First-principles data

LAK with a full core hole on r2SCAN geometries run on amorphous-phase InGaZnO4, O atom (of a hydroxyl; neighbours In at 2.12 Å (which has 6 O), In at 2.13 Å (6 O); H at 0.963 Å; 0.96 Å from the defect) at interstitial H (charge +1; as a hydroxyl; nearest metals In at 2.6 Å, In at 2.7 Å, Ga at 3.0 Å, Ga at 3.0 Å and Zn at 3.4 Å), spectral broadening 1 eV, measured ZnO peak used as the energy calibration standard (remark: such values missed their lab check; a learned potential made the glass) finished: O K-edge onset energy (σ = 0.25 Mb) = 532.83 eV, centre of gravity of the oxygen K-edge X-ray absorption spectrum over 528–548 eV = 539.49 eV, photon energy of the 1st of 3 absorption maxima at the oxygen K edge = 534.5 eV, O K-edge NEXAFS peak energy (2nd peak out of 3) = 539.4 eV, energy of the 3rd of 3 absorption maxima at the oxygen K edge = 545.2 eV